When a neutral vacancy on the oxygen sublattice in monazite-type SrSeO4 (4e site (0.41, 0.22, 0.12), under O-rich conditions) is calculated with r2SCAN, the defect formation enthalpy ΔHf is 1.14 eV.